Computed values

AgBaInSn<sub>2</sub> (I-4m2); r2SCAN; C<sub>abs</sub>/V of a small sphere in water (400–700 nm) 13 μm²/μm³; C<sub>abs</sub>/V of a small sphere in water (700–1350 nm) 5.8 μm²/μm³